formula & space group & theory & energy of formation [eV per atom] \\
\hline
monoclinic Ag$_5$Si$_3$ & C2/m, #12 & PET-OMAD-S (machine-learned potential) & 0.18 \\